Calculations on Li2Ta5NbO16 (space group Pc) with r²SCAN+rVV10 yield a mixing energy relative to LiNb₃O₈ and LiTa₃O₈ in the P21/c structure of -1.022 meV atom⁻¹.